At the MACE-MPA-0 (machine-learned potential) level, tetragonal Ga1 N5 Sc3 Y1 (I4mm) shows a formation energy from the elements of -1.44 eV per atom. At the GGA-PBE level, rhombohedral S2 Se5 Zn7 (R3m) shows a formation energy from the elements of -0.72 eV per atom. At the r²SCAN level, triclinic Ca2 H4 Mg1 O10 P2 (P-1) (remark: doubtful: it includes the strain energy of another functional's geometry) shows a formation energy from the elements of -2.48 eV per atom. At the RPBE level, tetragonal Hf1 Te8 W1 (P422) shows a formation energy from the elements of -0.22 eV per atom.